Calculated properties

[a mean-field microkinetic model on rev-vdW-DF2 (worse than guessing on published processes)] thermal ALD of W on W(110) from WH2Cp2, then HI, then H2, doses: 10 Pa for 2 s then 100 Pa for 10 s then 100 Pa for 10 s, with 5 s purges (remark: this model missed its lab check; the precursor already loosens a ligand as it lands; the model has no sink for the precursor's carbon, so any that stays limits growth; no growth of W, with solid WC favoured; that may be false, as this functional puts deposition too far uphill): net W GPC at 300 °C = 0.00 atoms/nm², net W GPC at 400 °C = 0.00 atoms/nm²